Computed values

## strontium hafnate (Pnma, no. 62)
PBE results
remark: doubtful: it includes the strain energy of another functional's geometry
total energy with respect to the P4/mbm structure: -11.17 meV per atom

## cubic STO
MACE-MPA-0 (machine-learned potential) results
total energy with respect to the P4/mbm structure: 0.010 meV per atom

## strontium zirconium tin oxide Sr2ZrSnO6 (Fm-3m, no. 225)
AM05 results
remark: doubtful: it includes the strain energy of another functional's geometry
total energy with respect to the P4/mbm structure: 22.52 meV per atom

## Sr2GaSbO6 (Fm-3m)
MACE-MPA-0 (machine-learned potential) results
total energy with respect to the P4/mbm structure: -11.67 meV per atom